Simulation summary

* MgAl2O4 spinel, Mn_Al, using elemental reference phases for the atomic chemical potentials: r²SCAN with HSE06 band edges (remark: not checked against measurements) E_form (EF at midgap) 3.33 eV, stable charge state q at midgap EF 0.00 e
* MgZnSe2 (P-4m2, No. 115), Er_Zn, chemically ordered alloy, elemental reservoirs (Δμi = 0 for all species): r²SCAN+rVV10 with HSE06 band edges (remark: the guest's 4f shell is frozen; not checked against measurements) E_form (EF at midgap) -2.15 eV, stable charge state q at midgap EF 1 e
* InAl3P4 (P-43m, No. 215), Na_In, chemically ordered alloy, elemental reservoirs (Δμi = 0 for all species): rev-vdW-DF2 with HSE06 band edges (remark: not checked against measurements) E_form (EF at midgap) 2.12 eV, stable charge state q at midgap EF -2 e
* stibnite (Sb2S3), Er_Sb, Wyckoff position 4c, 5-fold coordinated by S, mean distance 2.70 Å, elemental reservoirs: DFT-HSE06 (remark: a lower state may be missing; the guest's 4f shell is frozen; not checked against measurements) E_form (EF at midgap) -4.80 eV, stable charge state q at midgap EF 0.00 e, formation energy E_f of the defect with charge +2 for a Fermi level at the top of the valence band -5.67 eV, formation energy E_f of the defect with charge 0 for a Fermi level at the top of the valence band -4.80 eV, formation energy E_f of the defect with charge -2 for a Fermi level at the top of the valence band -1.85 eV
* C40 MoSi2, Au_i, using elemental reference phases for the atomic chemical potentials: rev-vdW-DF2 with HSE06 band edges (remark: an unsure finite-size correction; a lower state may be missing; not checked against measurements) E_form (EF at midgap) 6.81 eV, stable charge state q at midgap EF 1 e
* Ga7AlAs8 (F-43m, No. 216), O_As, ordered-alloy host, Wyckoff position 16e, coordinated by 1 Al and 3 Ga (mean bond length 2.45 Å), elemental reservoirs: r²SCAN with HSE06 band edges (remark: not checked against measurements) E_form (EF at midgap) -0.79 eV, stable charge state q at midgap EF 1 e
* Ge4SeS3 (P-1), Ta on Ge's site, an ordered alloy, on the 2i site with 3 S neighbours at a mean 2.44 Å, in the growth that favours it most, with chemical potentials relative to the elements of -2.44 eV for Ta and 0 eV for Ge: r²SCAN+rVV10 with HSE06 band edges (remark: not checked against measurements) E_form (EF at midgap) 3.00 eV
* 2H-MoS2 (P63/mmc, No. 194), Na_i, using elemental reference phases for the atomic chemical potentials: DFT-HSE06 (remark: a lower state may be missing; not checked against measurements) E_form (EF at midgap) -0.31 eV
* In3AlAs4 (P-43m), Sc on In's site, an ordered alloy, with the pure elements as reservoirs: r²SCAN+rVV10 with HSE06 band edges (remark: not checked against measurements) E_form (EF at midgap) -1.20 eV, stable charge state q at midgap EF 0.00 e
* α-As2Se3, I_Se, occupying the 4e lattice site, which has 2 arsenic nearest neighbours at 2.43 Å on average, with atoms exchanged with the pure elemental phases: DFT-HSE06 (remark: not checked against measurements) E_form (EF at midgap) 0.93 eV, stable charge state q at midgap EF 1 e, formation energy E_f of the defect with charge +1 for a Fermi level at the top of the valence band -0.09 eV, formation energy E_f of the defect with charge 0 for a Fermi level at the top of the valence band 1.07 eV, formation energy E_f of the defect with charge -1 for a Fermi level at the top of the valence band 2.79 eV
* alpha-Ga2O3, Ag_i, using elemental reference phases for the atomic chemical potentials: DFT-HSE06 (remark: a lower state may be missing; not checked against measurements) E_form (EF at midgap) 5.45 eV, stable charge state q at midgap EF 1 e, formation energy E_f of the defect with charge +3 for a Fermi level at the top of the valence band -0.10 eV, formation energy E_f of the defect with charge +2 for a Fermi level at the top of the valence band 1.28 eV, formation energy E_f of the defect with charge +1 for a Fermi level at the top of the valence band 3.13 eV
* Al4Sb3As (P-43m, No. 215), Hf_Al, chemically ordered alloy, elemental reservoirs (Δμi = 0 for all species): DFT-HSE06 (remark: a hybrid suits this metal reservoir poorly; not checked against measurements) E_form (EF at midgap) 1.21 eV, stable charge state q at midgap EF 1 e, formation energy E_f of the defect with charge +1 for a Fermi level at the top of the valence band 0.50 eV, formation energy E_f of the defect with charge 0 for a Fermi level at the top of the valence band 1.60 eV
* yttrium aluminum garnet (Y3Al5O12), Be_Al, 24d Wyckoff site, 4-fold oxygen coordination, average distance 1.77 Å, chemical potentials equal to those of the pure elements: DFT-HSE06 (remark: not checked against measurements) E_form (EF at midgap) 2.27 eV, stable charge state q at midgap EF -1 e, formation energy E_f of the defect with charge +3 for a Fermi level at the top of the valence band 1.50 eV, formation energy E_f of the defect with charge +2 for a Fermi level at the top of the valence band 2.10 eV, formation energy E_f of the defect with charge -1 for a Fermi level at the top of the valence band 5.41 eV
* InAlP2 (P-4m2, No. 115), H_P, using elemental reference phases for the atomic chemical potentials: rev-vdW-DF2 with HSE06 band edges (remark: not checked against measurements) E_form (EF at midgap) 2.49 eV, stable charge state q at midgap EF 0.00 e
* dizinc stannate (P4₁22, tetragonal), rhenium replacing tin, with the pure elements as reservoirs: DFT-HSE06 (remark: a hybrid suits this metal reservoir poorly; not checked against measurements) E_form (EF at midgap) 0.35 eV, stable charge state q at midgap EF 2 e, formation energy E_f of the defect with charge +3 for a Fermi level at the top of the valence band -3.98 eV, formation energy E_f of the defect with charge +2 for a Fermi level at the top of the valence band -2.96 eV, formation energy E_f of the defect with charge +1 for a Fermi level at the top of the valence band -1.27 eV, formation energy E_f of the defect with charge 0 for a Fermi level at the top of the valence band 1.16 eV
* rhombohedral Bi2Te3 (R-3m, No. 166), In_Bi, using elemental reference phases for the atomic chemical potentials: r²SCAN+rVV10 with HSE06 band edges (remark: not checked against measurements) E_form (EF at midgap) -0.18 eV, stable charge state q at midgap EF 0.00 e
* ZrSiO4 (I41/amd), interstitial F, with the pure elements as reservoirs: r²SCAN with HSE06 band edges (remark: a lower state may be missing; not checked against measurements) E_form (EF at midgap) -0.13 eV, stable charge state q at midgap EF -1 e
* CdTe, Ti_i, using elemental reference phases for the atomic chemical potentials: r²SCAN+rVV10 with HSE06 band edges (remark: a lower state may be missing; not checked against measurements) E_form (EF at midgap) 0.80 eV, stable charge state q at midgap EF 2 e
* zinc-blende ZnSe, Zn-site K, using elemental reference phases for the atomic chemical potentials: rev-vdW-DF2 with HSE06 band edges (remark: not converged with the cell's size; not checked against measurements) E_form (EF at midgap) 1.37 eV, stable charge state q at midgap EF -1 e
* α-BeO, Gd_Be, using elemental reference phases for the atomic chemical potentials: rev-vdW-DF2 with HSE06 band edges (remark: the guest's 4f shell is frozen; not checked against measurements) E_form (EF at midgap) 4.73 eV, stable charge state q at midgap EF 1 e
* WO3 (P21/c, No. 14), Ba_W, using elemental reference phases for the atomic chemical potentials: r²SCAN with HSE06 band edges (remark: not converged with the cell's size; not checked against measurements) E_form (EF at midgap) 6.57 eV, stable charge state q at midgap EF 0.00 e
* tetragonal BaTiO3 (P4mm, No. 99), Li_Ti, using elemental reference phases for the atomic chemical potentials: DFT-HSE06 (remark: the perfect host is probably unstable at 0 K; a hybrid suits this metal reservoir poorly; not checked against measurements) E_form (EF at midgap) 6.20 eV, stable charge state q at midgap EF -3 e, formation energy E_f of the defect with charge -3 for a Fermi level at the top of the valence band 11.22 eV
* zinc-blende InSb (F-43m), Pd on In's site, with the pure elements as reservoirs: DFT-HSE06 (remark: an unsure finite-size correction; a hybrid suits this metal reservoir poorly; not checked against measurements) E_form (EF at midgap) 1.25 eV, stable charge state q at midgap EF 0.00 e, formation energy E_f of the defect with charge 0 for a Fermi level at the top of the valence band 1.25 eV